Task: estimate the DFT-r2SCAN result for orthorhombic MgNiSi (Pnma, No. 62).
Answer: ΔEf -0.40 eV per atom

Task: estimate the DFT-r2SCAN result for orthorhombic CsNa5O3 (Cmc21, No. 36).
Answer: ΔEf -1.24 eV per atom

Q: What does r²SCAN+rVV10 give for trigonal RuVN (P3m1, No. 156)?
A: The ΔEf is -0.82 eV per atom.

Q: What does HSE06+D3 give for MgGa2Se4 (P-3m1)?
A: The ΔEf is -0.92 eV per atom.

Q: What does r²SCAN+rVV10 give for antifluorite Mg2C?
A: The ΔEf is 0.15 eV per atom.

Q: What does DFT-r2SCAN give for rhombohedral BaPd2Ag (R-3m, No. 166)?
A: The ΔEf is -0.49 eV per atom.

Task: estimate the DFT-r2SCAN result for monoclinic YTiO2N (Cc, No. 9).
Answer: ΔEf -2.97 eV per atom

Task: estimate the DFT-r2SCAN result for rhombohedral BaAl2H8 (R-3m, No. 166).
Answer: ΔEf -0.27 eV per atom